Calculated properties

With r2SCAN+rVV10, we obtain for Pnma AlO2H(100) on I-42d ZnCN2(100) a work per unit area to separate the interface into two free surfaces of 0.554 J m-2, a shortest distance across the interface of 1.85 angstrom and an interface dipole Δ of -1.66 eV.

Calculations on the Cr₂AlC(0001)/BAs(110) interface with r2SCAN+rVV10 (remark: this method failed a lab check: work of separation) yield a work per unit area to separate the interface into two free surfaces of 3.48 J m-2.

With r2SCAN+rVV10, we obtain for the Bi(011̄2)/NiSi(011) interface a work per unit area to separate the interface into two free surfaces of 1.27 J m-2, a shortest distance across the interface of 2.68 angstrom and a contact potential difference of -0.690 eV.

Calculations on the AlSb(110)/GaSb(110) interface with r2SCAN+rVV10 yield a work per unit area to separate the interface into two free surfaces of 1.45 J m-2, a shortest distance across the interface of 2.65 angstrom and an interface dipole Δ of -0.0404 eV.

Calculations on the YTaO₄(001)/CaF₂(110) interface, lattice match 2 with r2SCAN+rVV10 yield a work per unit area to separate the interface into two free surfaces of 1.03 J m-2, a shortest distance across the interface of 2.18 angstrom and an interface dipole Δ of 2.04 eV.

Calculations on the NaCl(100)/LaCuOSe(102) interface with r2SCAN+rVV10 yield a work per unit area to separate the interface into two free surfaces of 0.636 J m-2, a shortest distance across the interface of 2.29 angstrom and an interface dipole Δ of -0.543 eV.

Calculations on the CaI₂(0001)/InS(010) interface with r2SCAN+rVV10 yield a work per unit area to separate the interface into two free surfaces of 0.191 J m-2, a shortest distance across the interface of 3.76 angstrom and an interface dipole Δ of -0.285 eV.

With r2SCAN+rVV10, we obtain for Fm-3m LaBi(100) on R-3 BaSnF6(10-10) (remark: this method failed a lab check: work of separation) a work per unit area to separate the interface into two free surfaces of 0.672 J m-2.

Calculations on the MnAs(101̄0)/hexagonal BN(0001) interface with r2SCAN+rVV10 (remark: this method failed a lab check: work of separation) yield a work per unit area to separate the interface into two free surfaces of 0.299 J m-2.

Calculations on the FeCo(110)/SrSnO₃(001) interface with r2SCAN+rVV10 (remark: this method failed a lab check: work of separation) yield a work per unit area to separate the interface into two free surfaces of 2.32 J m-2.

Calculations on Pbcn FeAl3Si2(110) on F-43m CuI(110), fit 2 with r2SCAN+rVV10 (remark: this method failed a lab check: work of separation) yield a work per unit area to separate the interface into two free surfaces of 1.01 J m-2.

With r2SCAN+rVV10, we obtain for the MnAl(001)/CaS(100) interface (remark: this method failed a lab check: work of separation) a work per unit area to separate the interface into two free surfaces of 0.854 J m-2.

With r2SCAN+rVV10, we obtain for P-3m1 MgBr2(0001) on C2/m MnPS3(001) a work per unit area to separate the interface into two free surfaces of 0.186 J m-2, a shortest distance across the interface of 3.56 angstrom and an interface dipole Δ of -0.0177 eV.

With r2SCAN+rVV10, we obtain for the cubic ZnS(110)/SrCO₃(001) interface, lattice match 2 a work per unit area to separate the interface into two free surfaces of 0.445 J m-2, a shortest distance across the interface of 2.01 angstrom and an interface dipole Δ of 2.43 eV.

With r2SCAN+rVV10, we obtain for the CaTiO₃(010)/orthorhombic CaSnO₃(010) interface a work per unit area to separate the interface into two free surfaces of 3.02 J m-2, a shortest distance across the interface of 2.05 angstrom and an interface dipole Δ of -1.81 eV.

Calculations on the RuAl(110)/cubic CdS(110) interface with r2SCAN+rVV10 (remark: this method failed a lab check: work of separation) yield a work per unit area to separate the interface into two free surfaces of 1.82 J m-2.